Relaxed structures from a DFT study of interstitial O near the interface of amorphous HfO2 on amorphous In3GaZn2O8

They can include metastable forms and reference structures, such as a clean host or a free molecule. Learned potentials proposed many of the starting structures, and made any amorphous part.

A periodic cell (Ga10Hf40In30O161Zn20, charge -2), relaxed in HSE06:
261
Lattice="11 0 0 0 11 0 0 0 26.6804" pbc="T T T"
O 4.334 5.782 0.33
In 1.708 9.241 0.255
O 5.021 0.037 0.527
Ga 0.834 4.075 0.749
O 3.465 8.289 0.723
O 10.512 5.401 0.931
In 9.637 1.825 0.95
Zn 5.067 1.892 1.103
O 0.389 7.799 1.122
O 7.031 5.31 1.435
Zn 6.896 7.398 1.416
O 7.417 9.676 1.468
O 8.848 7.359 1.578
In 9.604 9.4 1.793
In 1.913 0.946 1.917
O 0.607 2.588 1.913
In 4.853 9.524 1.949
O 0.696 10.224 1.893
O 1.938 5.066 1.967
In 3.659 6.532 2.108
Zn 7.216 0.424 2.296
O 3.564 2.16 2.441
Zn 5.934 4.138 2.448
In 8.896 5.282 2.366
Ga 0.725 6.463 2.394
O 9.234 0.415 2.483
O 6.452 2.297 2.51
O 9.18 3.219 2.774
O 5.375 7.634 2.761
O 3.11 10.415 2.919
Zn 3.025 3.827 3.282
O 2.109 7.369 3.253
O 4.607 5.046 3.448
O 5.763 10.718 3.542
O 10.49 5.993 3.662
In 1.516 9.261 3.683
Zn 4.196 0.841 3.863
O 10.241 9.109 3.884
Zn 7.772 2.458 3.979
In 0.01 3.351 4.016
O 0.649 1.286 4.324
O 7.892 5.64 4.25
In 9.93 0.122 4.54
In 5.761 6.594 4.681
In 9.228 7.4 4.692
O 1.852 4.013 4.765
O 7.999 0.697 4.942
O 7.271 8.119 4.857
In 6.617 9.956 5.321
O 3.458 1.311 5.523
O 9.8 3.679 5.642
O 7.067 3.113 5.69
O 3.814 6.917 5.658
O 1.823 9.309 5.725
Ga 8.09 4.671 5.869
In 1.514 1.089 6.273
In 2.604 5.263 6.254
O 4.724 9.718 6.303
O 6.33 5.547 6.378
O 10.63 0.006 6.544
Ga 3.333 8.483 6.499
O 9.913 7.904 6.565
Ga 4.25 0.404 6.945
Zn 5.518 3.611 6.905
In 7.622 1.435 6.968
Zn 0.323 9.155 7.005
O 7.43 10.368 7.194
O 5.565 1.579 7.393
O 3.855 4.289 7.521
O 8.83 5.311 7.451
O 1.005 5.515 7.487
In 10.572 3.958 7.684
O 2.712 0.256 7.907
O 0.849 2.237 7.918
Ga 9.173 7.034 7.972
O 9.093 2.284 8.074
Zn 6.411 6.057 8.224
O 2.79 8.124 8.213
In 10.289 0.542 8.606
O 7.57 7.566 8.744
O 6.366 4.066 8.803
O 0.462 9.736 8.887
Zn 1.467 6.738 8.99
In 7.026 9.646 9.078
O 10.396 6.991 9.341
Zn 5.448 1.332 9.431
Zn 2.133 1.937 9.364
In 2.587 9.766 9.55
O 5.017 10.412 9.524
In 4.361 4.474 9.592
O 7.316 1.25 9.731
O 9.032 10.017 9.742
In 8.035 3.347 9.786
O 10.03 4.213 9.784
O 4.001 2.457 9.864
O 5.348 6.417 9.879
O 2.709 5.697 10.184
Ga 10.492 8.776 10.34
O 10.424 1.142 10.567
O 2.32 0.456 10.735
O 1.341 7.995 10.705
Ga 9.795 5.882 10.848
O 1.665 2.981 11.126
In 7.094 7.113 11.113
O 6.619 9.107 11.118
O 8.004 5.259 11.158
In 3.856 7.19 11.156
In 8.506 0.527 11.281
O 9.216 7.653 11.454
O 3.58 9.165 11.487
Ga 5.151 10.163 11.518
In 10.623 2.975 11.571
O 8.517 2.689 11.801
Zn 0.809 0.361 11.918
In 3.557 1.96 11.914
O 4.083 4.125 12.017
In 2.036 4.853 11.993
O 10.88 9.655 12.08
O 5.424 0.916 12.189
O 10.839 5.061 12.184
O 5.487 6.771 12.576
In 1.355 8.24 12.811
Zn 8.002 4.21 12.92
O 2.777 6.643 13.077
O 8.048 10.695 13.056
O 10.884 1.526 13.231
Ga 4.928 5.139 13.28
In 9.382 8.776 13.409
O 2.615 1.028 13.548
O 5.183 9.889 13.637
O 1.546 4.048 13.836
O 6.313 4.062 13.774
O 10.848 7.188 13.773
Zn 5.886 8.107 13.995
O 7.736 7.812 14.091
Hf 6.396 0.435 14.181
Hf 10.985 5.316 14.445
Zn 3.39 10.373 14.355
O 8.934 4.894 14.46
Zn 9.872 0.495 14.636
Hf 1.277 2.209 14.678
O 2.189 8.787 14.72
O 4.335 5.347 15.04
O 10.501 9.674 14.964
O 5.218 1.922 15.098
O 8.104 0.666 15.351
O 10.68 3.326 15.366
Hf 3.124 7.01 15.432
Zn 8.27 6.656 15.472
O 4.885 8.016 15.678
Hf 5.81 3.892 15.764
O 0.481 0.806 15.925
O 1.492 5.866 15.873
O 5.901 10.747 16.15
O 2.606 2.556 16.199
O 2.985 10.787 16.242
O 7.467 2.854 16.43
O 6.976 5.416 16.439
O 10.001 5.983 16.354
Hf 0.972 9.959 16.404
Hf 9.162 4.023 16.498
Hf 4.292 1.206 16.811
O 7.631 7.912 17.064
Hf 5.833 8.942 17.205
Hf 7.779 0.94 17.28
O 4.749 3.402 17.385
O 2.618 7.6 17.392
O 10.836 8.287 17.452
O 9.461 10.646 17.634
O 0.09 4.118 17.719
Hf 0.657 6.422 17.674
Hf 1.953 3.303 17.914
O 9.286 2.069 18.177
O 5.928 1.252 18.303
O 8.588 4.652 18.335
Hf 9.041 8.769 18.316
Hf 7.028 6.035 18.385
O 5.324 7.388 18.443
O 4.478 9.879 18.512
O 7.223 10.019 18.526
O 1.214 10.639 18.463
O 3.337 1.881 18.639
O 2.185 5.1 18.794
Hf 10.479 0.524 19.195
O 0.894 2.101 19.168
Hf 3.549 8.11 19.281
Hf 5.224 2.983 19.418
O 5.97 4.817 19.427
Hf 10.027 3.651 19.471
O 8.327 7.182 19.513
O 10.668 5.867 19.566
O 1.455 7.679 19.759
Hf 2.468 0.634 20.019
O 9.975 9.469 20.01
Hf 5.904 10.707 20.02
O 6.816 2.412 20.492
O 4.495 1.037 20.695
O 9.813 1.903 20.699
Hf 1.509 5.754 20.654
O 3.607 6.591 20.659
O 2.71 9.672 20.698
O 8.736 4.479 20.826
O 5.115 9.074 20.939
O 0.633 0.155 20.997
O 0.476 3.962 21.067
Hf 9.287 6.344 21.147
O 4.286 3.675 21.153
Hf 0.69 9.057 21.165
O 7.335 10.683 21.385
O 2.293 1.884 21.689
O 0.085 6.973 21.926
Hf 0.32 2.109 22.043
Hf 7.426 3.47 21.98
O 8.015 7.62 22.102
Hf 4.384 5.487 22.194
O 6.398 5.212 22.405
Hf 3.903 9.13 22.546
Hf 4.121 2.132 22.623
O 2.257 5.634 22.55
Hf 8.195 9.535 22.647
O 1.95 8.561 22.808
O 10.206 9.405 22.803
O 4.194 0.022 23.11
O 8.852 5.412 23.131
O 6.161 2.344 23.265
O 8.841 2.629 23.276
O 4.785 7.369 23.278
O 4.027 4.049 23.628
O 0.596 0.662 23.721
O 0.394 3.219 23.804
Hf 7.25 6.602 23.804
Hf 1.335 6.877 23.813
O 7.271 8.664 24.267
O 8.602 10.923 24.253
O 3.187 1.816 24.544
Hf 9.711 4.202 24.528
Hf 7.515 1.713 24.674
Hf 10.498 10.25 24.678
O 6.124 0.196 24.947
O 10.922 5.909 24.916
O 3.726 9.204 24.853
O 5.745 5.807 25.01
O 2.796 6.316 25.056
Hf 4.115 0.115 25.246
Hf 1.159 1.904 25.248
O 0.577 8.51 25.24
O 8.04 3.513 25.496
O 8.379 6.294 25.521
Hf 3.852 4.351 25.589
Hf 4.476 7.402 25.58
Hf 7.294 9.899 26.069
O 10.834 0.584 26.186
O 10.594 3.137 26.212
O 9.295 9.16 26.223
O 2.163 3.517 26.268
Zn 6.766 4.707 26.306
O 5.266 3.196 26.397
Hf 10.017 7.111 26.361
O 2.367 0.296 26.5
O 7.942 0.972 26.634
O 6.03 8.318 26.56

A periodic cell (Ga10Hf40In30O160Zn20), relaxed in r2SCAN:
260
Lattice="11 0 0 0 11 0 0 0 26.6804" pbc="T T T"
O 4.374 5.71 0.313
In 1.754 9.245 0.297
O 5.101 10.959 0.482
Ga 0.827 4.07 0.736
O 3.512 8.236 0.708
In 9.613 1.817 0.946
O 10.484 5.358 0.861
Zn 5.075 1.832 1.075
O 0.45 7.725 1.099
O 6.998 5.262 1.399
Zn 6.914 7.36 1.414
O 8.865 7.321 1.528
O 7.431 9.649 1.462
In 9.63 9.368 1.802
O 0.548 2.599 1.873
O 0.715 10.167 1.909
O 1.939 5.019 1.99
In 4.868 9.488 1.978
In 1.828 0.943 2.101
In 3.678 6.465 2.1
In 8.881 5.248 2.31
Zn 7.246 0.358 2.375
O 3.556 2.142 2.379
Ga 0.761 6.442 2.422
O 9.249 0.383 2.473
O 6.395 2.214 2.523
Zn 5.947 4.083 2.482
O 9.111 3.179 2.723
O 5.408 7.578 2.736
O 3.143 10.388 2.949
Zn 3.027 3.758 3.322
O 2.153 7.312 3.302
O 4.591 4.988 3.465
O 10.524 5.859 3.649
O 5.803 10.646 3.572
Zn 4.314 0.876 3.773
In 1.579 9.217 3.777
In 10.955 3.412 3.948
O 10.292 9.045 3.884
Zn 7.764 2.403 3.955
O 0.718 1.277 4.186
O 7.882 5.611 4.196
In 9.987 0.099 4.521
In 5.774 6.568 4.65
In 9.255 7.351 4.688
O 8.034 0.662 4.946
O 1.847 3.805 4.852
O 7.288 8.061 4.926
O 3.55 1.399 5.412
In 6.676 9.918 5.381
O 7.031 3.076 5.639
O 9.761 3.648 5.63
O 3.882 6.877 5.74
Ga 8.064 4.642 5.817
O 1.899 9.163 5.841
In 1.573 1.448 6.155
In 2.604 5.243 6.188
O 6.298 5.459 6.333
O 4.767 9.712 6.401
O 10.766 0.127 6.506
O 9.887 8.021 6.553
Ga 3.426 8.424 6.603
Ga 4.262 0.451 6.817
Zn 5.47 3.575 6.806
In 7.637 1.454 6.941
Zn 0.324 9.239 6.956
O 7.5 10.384 7.266
O 5.572 1.571 7.425
O 8.793 5.378 7.4
O 0.981 5.568 7.401
O 3.777 4.146 7.469
In 10.521 4.029 7.651
O 2.737 0.453 7.83
O 0.841 2.361 7.933
Ga 9.123 7.117 7.912
O 9.053 2.359 8.11
Zn 6.446 6.056 8.118
O 2.975 8.107 8.434
In 10.331 0.632 8.529
O 6.35 4.097 8.778
O 7.529 7.584 8.762
Zn 1.373 6.68 8.927
O 0.515 9.78 8.878
In 7.046 9.676 9.138
Zn 2.128 2.079 9.348
O 10.395 7.036 9.255
Zn 5.388 1.298 9.399
In 2.64 10.009 9.378
In 4.344 4.451 9.482
O 5.308 6.424 9.73
O 4.935 10.361 9.668
O 7.242 1.287 9.79
In 7.989 3.382 9.797
O 10.004 4.283 9.812
O 9.059 10.069 9.791
O 3.994 2.461 9.922
O 2.666 5.624 10.142
Ga 10.518 8.794 10.242
O 10.426 1.256 10.496
In 3.683 7.423 10.533
O 2.289 0.518 10.73
O 1.306 7.883 10.725
Ga 9.76 5.931 10.771
In 6.909 7.043 11.056
O 1.645 3.017 11.191
In 8.535 0.654 11.254
O 7.973 5.284 11.254
O 9.137 7.673 11.259
O 6.643 9.108 11.253
In 10.617 3.06 11.595
Ga 5.1 10.132 11.621
O 3.473 9.135 11.69
Zn 0.717 0.358 11.787
O 8.527 2.767 11.882
In 3.534 1.935 11.952
In 2.057 4.872 12.021
O 10.808 9.644 12.081
O 4.004 4.05 12.173
O 10.848 5.261 12.186
O 5.403 0.906 12.278
O 5.128 6.795 12.452
In 1.477 8.444 12.719
In 8.884 8.882 12.908
Zn 8.105 4.304 13.009
O 10.803 1.456 13.127
O 8.074 10.82 13.076
Ga 4.966 5.141 13.233
O 2.08 6.481 13.472
O 2.587 0.953 13.574
O 5.176 9.884 13.714
O 10.419 7.523 13.763
O 7.535 7.626 13.817
O 6.419 4.221 13.852
Zn 5.683 8.019 13.904
O 1.175 3.866 13.972
Hf 6.306 0.476 14.233
Hf 0.162 5.622 14.295
Zn 3.356 10.356 14.369
Zn 9.723 0.618 14.604
Hf 1.146 1.969 14.66
O 9.287 4.813 14.704
O 2.193 8.755 14.712
O 4.23 5.314 14.977
O 5.161 1.982 15.103
O 10.162 7.345 15.213
O 8.028 0.461 15.429
Zn 8.148 6.743 15.385
Hf 3.062 6.975 15.402
O 0.429 10.879 15.379
O 10.377 2.3 15.628
O 4.833 7.979 15.67
Hf 5.731 3.966 15.797
O 1.374 5.949 15.994
O 2.418 2.321 16.208
O 5.805 10.793 16.189
O 6.844 5.55 16.342
O 3.081 10.703 16.315
O 7.39 2.833 16.409
Hf 9.226 3.673 16.447
Hf 1.327 9.757 16.685
Hf 4.288 1.219 16.846
O 7.661 7.981 16.988
Hf 5.797 8.944 17.171
Hf 7.739 0.909 17.339
O 4.506 3.455 17.335
O 2.554 7.824 17.345
O 0.159 4.171 17.497
O 10.819 8.249 17.51
O 9.465 10.736 17.691
Hf 2.05 3.342 17.862
Hf 0.889 6.553 17.91
O 8.815 4.912 17.991
O 9.201 2.184 18.196
O 5.894 1.302 18.305
Hf 7.123 6.075 18.299
O 5.362 7.414 18.449
Hf 9.034 8.833 18.353
O 4.509 9.904 18.527
O 7.208 10.055 18.503
O 1.261 10.718 18.475
O 3.328 1.872 18.674
O 2.254 5.154 18.811
O 0.859 2.217 19.075
Hf 10.481 0.618 19.233
O 6.062 4.763 19.191
Hf 5.217 3.018 19.442
Hf 10.126 3.755 19.39
Hf 3.693 8.167 19.447
O 10.746 5.886 19.547
O 8.372 7.233 19.489
O 1.554 7.682 19.74
O 10.023 9.508 20.004
Hf 5.898 10.734 20.037
Hf 2.491 0.696 20.119
O 6.817 2.425 20.472
O 8.664 4.538 20.566
O 4.503 1.051 20.728
O 9.816 2.005 20.666
O 3.674 6.584 20.718
O 2.709 9.728 20.733
Hf 1.578 5.745 20.751
O 5.087 9.055 20.914
O 0.616 0.214 21.005
O 4.297 3.724 21.128
O 0.467 4.011 21.063
Hf 9.322 6.336 21.144
Hf 0.704 9.09 21.21
O 7.344 10.645 21.365
O 2.283 1.956 21.722
Hf 7.559 3.465 21.943
O 0.144 6.981 21.886
Hf 0.277 2.143 22.12
O 8.072 7.602 22.082
O 6.459 5.183 22.345
Hf 4.454 5.501 22.279
O 2.296 5.625 22.604
Hf 3.92 9.136 22.627
Hf 4.16 2.157 22.655
Hf 8.238 9.521 22.651
O 1.984 8.57 22.819
O 10.261 9.39 22.784
O 8.9 5.313 22.995
O 4.187 0.042 23.104
O 6.228 2.354 23.184
O 8.973 2.584 23.22
O 4.85 7.372 23.273
O 4.074 4.036 23.632
O 0.602 0.675 23.722
O 0.477 3.259 23.813
Hf 7.295 6.574 23.793
Hf 1.376 6.888 23.876
O 7.306 8.638 24.238
O 8.649 10.911 24.209
Hf 9.754 4.203 24.538
Hf 7.551 1.68 24.631
O 3.234 1.843 24.555
Hf 10.523 10.234 24.71
O 3.793 9.185 24.837
O 6.15 0.182 24.88
O 10.958 5.898 24.891
O 5.784 5.771 24.967
O 2.83 6.304 25.065
O 0.613 8.495 25.242
Hf 4.138 0.117 25.264
Hf 1.191 1.868 25.288
O 8.03 3.509 25.397
O 8.458 6.221 25.422
Hf 3.865 4.282 25.607
Hf 4.527 7.365 25.601
Hf 7.288 9.898 26.08
O 10.857 0.536 26.204
O 10.587 3.088 26.159
O 9.296 9.135 26.193
O 5.295 3.102 26.33
O 2.159 3.51 26.269
Zn 6.75 4.629 26.291
Hf 10.048 7.103 26.353
O 2.397 0.288 26.472
O 6.098 8.251 26.523
O 7.953 0.959 26.576
